compound & space group & system & method & remark & result \\
\hline
Rb3AuSn4 & Pmmn & - & r2SCAN meta-GGA & - & energy of formation -0.39 eV/atom \\
NdBrF$_{2}$ & R$\bar{3}$m & - & r2SCAN meta-GGA & - & electronic permittivity by r2SCAN 3.22 \\
zirconium(IV) silicate & I4$_{1}$/amd & - & r2SCAN meta-GGA & - & depth of the self-trapped hole's level 1.26 eV; hole self-trapping energy 0.32 eV; depth of the level of a hole self-trapped on O 1.26 eV \\
TiMo$_{2}$B$_{2}$ & P4/mbm & (001) surface plane & RPBE & - & adsorption energy of CO by RPBE -2.46 eV \\
Sr$_{24}$Nb$_{15}$O$_{60}$(PO$_{4}$) & R3m & - & r2SCAN meta-GGA & - & net moment 0.00 μB/atom \\
YMgAl & P$\bar{6}$2m & (10$\bar{1}$0) surface plane & r2SCAN meta-GGA & on the YMgAl side of (10−10), next to Al, Mg and Y & energy of H2's fragments side by side in r2SCAN -1.74 eV \\
K3GdI3Br3 & R3 & - & r2SCAN+rVV10 & the magnetic order is undecided & net moment 0.70 μB/atom \\
NbIrSi & Pnma & (013) surface plane & r2SCAN meta-GGA & - & surface energy 2.66 J/m2 \\
Bi$_{3}$AsTe$_{3}$ & P2$_{1}$/m & (001) surface plane & r2SCAN+rVV10 & - & surface energy 0.26 J/m2 \\
ZrTa$_{3}$N$_{6}$ & Pmc2$_{1}$ & (012) surface plane & r2SCAN meta-GGA & - & surface energy 1.99 J/m2 \\
MnCrTeO6 & P21212 & - & r2SCAN+U+rVV10 & - & volume 12.7 Å³/atom \\
TaW$_{4}$ & I4/m & (312) surface plane & r2SCAN meta-GGA & - & work function 4.20 eV \\
MgZr$_{8}$ & Cmcm & (001) surface plane & DFT (PBEsol) & - & surface energy 1.62 J/m2 \\
Sc$_{6}$CoCu$_{5}$ & Immm & - & r2SCAN meta-GGA & - & bulk modulus 95 GPa \\
CsDyHgTe$_{3}$ & Cmcm & - & HSE06+D3 & - & density 7.07 g/cm³; energy above competing phases -25 meV/atom \\
calcium scandium oxide & Pnma & - & G₀W₀@r2SCAN & - & calculated excess of the least direct gap over the band gap by G0W0, before the exciton 0.00 eV \\